DFT results

formula  theory  result
Dy(0001) [P6_3/mmc]/Ti3Al(0001) [P6_3/mmc] interface  r2SCAN+rVV10  work of interfacial separation 3.02 J m-2; shortest nearest-neighbor distance across the interface 2.88 Å; contact potential difference V_CPD -1.10 eV
Fd-3m ZrMo2(111) on P-3m1 Ta2C(0001)  r2SCAN+rVV10  work of interfacial separation 6.31 J m-2; shortest nearest-neighbor distance across the interface 2.80 Å; contact potential difference V_CPD -0.33 eV
Pnma Sb2S3(101) on I4/m Ga2Te5(101)  r2SCAN+rVV10  work of interfacial separation 0.26 J m-2; shortest nearest-neighbor distance across the interface 2.35 Å; interfacial dipole -0.14 eV
PrMg2(100) [Fd-3m]/Ir(100) [Fm-3m] interface  r2SCAN+rVV10  work of interfacial separation 4.30 J m-2; shortest nearest-neighbor distance across the interface 2.66 Å; contact potential difference V_CPD -2.71 eV